First-principles data

Crystal  Symmetry  System  Theory  Remark  Result
ReVMo2S8  P-6m2, #187  +2% (0001) biaxial strain  PBE+D3(BJ)  doubtful  spin polarisation near the Fermi level 4.47 %
SnVSe4  P-3m1, #164  -3.6% (0001) biaxial strain  LDA  -  spin polarisation near the Fermi level 14.74 %; largest local magnetic moment (spin contribution) 0.815 Bohr magnetons
VGe3  Pm-3n, #223  [111] axis strained uniaxially by +0.75%  GGA-PBEsol  doubtful  spin polarisation near the Fermi level -39.97 %
Hf3VN4  Pm-3m  on the lattice of Hf3TiN4  GGA-PBE  -  spin polarisation near the Fermi level 23.84 %
cubic VPbO3  Pm-3m, #221  -  WC  doubtful  spin polarisation near the Fermi level 35.27 %; largest local magnetic moment (spin contribution) 0.520 Bohr magnetons
Ni5Pt4Fe3  Amm2, #38  +3% (010) biaxial strain  GGA-PBEsol  -  spin polarisation near the Fermi level -50.46 %; largest local magnetic moment (spin contribution) 3.044 Bohr magnetons; strain energy 25.62 meV/atom; average of the two in-plane principal stresses (tension taken as positive) 11.01 GPa
Fe3C  Pnma, #62  -  LDA  -  spin polarisation near the Fermi level 6.10 %
SnIn2CuO6  P-6m2, #187  with the lattice vectors of CdIn2SnO6  r²SCAN  doubtful  spin polarisation near the Fermi level -55.68 %